Within RPBE//r²SCAN+rVV10, the removal of one surface atom as MoF4(g) on initially bare Mo(100), after adsorbing 30.3 F per nm² (0.79 nm² cell) (remark: not checked against measurements; a rebuilt layer, which a real surface needn't reach; an upper bound; its electronic state is in doubt; r2SCAN+rVV10's magnetism here may be an artefact) is found to have a minimum removal energy over the sites sampled, any ligands coming from the surface of 0.67 eV.
Mo on C's site in C (Fd-3m) (charge -1, 1 unpaired electron, no free-carrier scattering, 1e20 defects/cm³) was studied in r²SCAN + T-matrix and Boltzmann transport (remark: this method missed its lab check on dopants that give free carriers; leaves out scattering by the defect's spin or reorientation; rough, as its electronic state depends on the k-points; the force constants are rough), where its lattice contribution to the thermal conductivity at 200 K equals 650 W/(m·K), its lattice contribution to the thermal conductivity at 400 K equals 427 W/(m·K) and its lattice contribution to the thermal conductivity at 600 K equals 386 W/(m·K).
Within HSE06 + one-dimensional multiphonon theory, a V_Ga center in monoclinic gallium sesquioxide (on the Ga site with 4 O neighbours at a mean 1.84 Å, net spin 2 μB at charge -1 and 1 μB at charge -2, in a metastable form at charge -1) (remark: one charge is never the lowest (negative U); the carrier changes its orbital on the way; the host also self-traps holes; from an extrapolated curve; near or past the s-wave limit, so it only shows fast capture; depends on where the coupling is taken; such values missed their lab check badly, and real capture can be far faster) is found to have a direct multiphonon-emission cross section for valence-band hole capture at 300 K, q = -2 of 7.8e-14 cm², a direct multiphonon-emission cross section for valence-band hole capture at 150 K, q = -2 of 1.3e-13 cm², a direct multiphonon-emission cross section for valence-band hole capture at 450 K, q = -2 of 6.1e-14 cm², a hole capture coefficient C_p at 300 K by direct multiphonon capture, initial charge state -2 of 4.7e-07 cm³/s and a thermal activation energy of σ_p near 300 K, hole capture by the defect in charge state -2 of -0.02 eV.
AlGeY (Cmcm) (r2SCAN structure, axes a < c < b) was studied in LAK + Boltzmann transport with a constant mean free path (remark: the same calculation in r2SCAN missed its lab check; a component's sign depends on the scattering that is assumed; so anisotropic that a polycrystal's value can lie far from the mean), where its ordinary Hall effect (OHE) coefficient in a weak a-axis magnetic field at 295 K (negative for electrons) equals 0.850 ×10⁻¹⁰ m³/C, its ordinary Hall coefficient for B ∥ b and ω_cτ ≪ 1 at 295 K (R_H < 0 for electrons) equals 0.333 ×10⁻¹⁰ m³/C, its ordinary part of the weak-field Hall coefficient at 295 K for H//c (R_H < 0 if electron-like) equals 10.8 ×10⁻¹⁰ m³/C and its directionally averaged low-field Hall coefficient R_0 at T = 295 K equals 4.00 ×10⁻¹⁰ m³/C.
Within HSE, a Li_i center in c-diindium trioxide (remark: a lower state may be missing; this method missed its lab check) is found to have a most positive stable charge state of 1 e and a lower end of the stable charge-state range of 0.00 e.
Within rev-vdW-DF2, an acetylacetonate adlayer on the Al/Ni-terminated NiAl(110) slab (0.94 nm² cell, acac: acetylacetonate) (remark: the surface itself rearranges; at best metastable in rev-vdW-DF2; may be far too high, as forms that rebuild the surface were set aside) is found to have a Φ at 5.3 adsorbates per nm² of 3.68 eV and an average net Bader charge on each adsorbate at 5.3 nm^-2 of -0.91 e.
Within HSE06 ΔSCF on r²SCAN+rVV10 geometries, a surface Al atom (bonded to 3 O, and to O of the adsorbate; 0.3 Å above the adsorbate-free surface's top heavy atom) beside intact adsorbed H2O2 on bare alpha-Al2O3 (0001) (coverage 0.73 per nm²) (remark: its calibration, in a metal, may not carry over) is found to have an Al 2p3/2 core-level binding energy (CLBE, from the surface's pre-adsorption vacuum level, aligned to one measured peak) of 78.79 eV.
Chlorine trapped by the aluminum vacancy in Al3Ru2 (I4/mmm) (the lowest of the inequivalent Al sites, Cl next to 4 Ru and 5 Al, including the vacancy's formation, Cl taken from HCl with release of H2, removed Al referred to the pure element) was studied in r²SCAN+rVV10 on rescaled r²SCAN geometries (remark: not checked against measurements), where its solution energy E_sol excluding zero-point energy equals 3.71 eV and its energy of dissolution (r2SCAN ZPVE included) equals 3.72 eV.